DFT results

Formula & Case & Method & Remark & ¹⁸¹Ta principal hyperfine constant of smallest magnitude [MHz] & Tantalum-181 hyperfine A-tensor principal value of intermediate magnitude [MHz] & ¹⁸¹Ta A-tensor principal component with the largest absolute value [MHz] \\
\hline
monoclinic zirconium(IV) oxide & tantalum-for-zirconium substitution complexed with a calcium-for-zirconium substitution, charge 0, spin 1/2, about C1 symmetry, nucleus: Ta with 7 O at 1.85 to 2.27 Å, part of the defect, 4.4 Å from the atom with the most spin & HSE06 & transition-metal guests' couplings missed their lab check; this charge is never the stable one; the PAW potential made test molecules' isotropic parts too large; the isotropic part lacks core polarization; in a test radical the isotropic part was over 25% off the all-electron value & 0.07 & 0.12 & -0.17 \\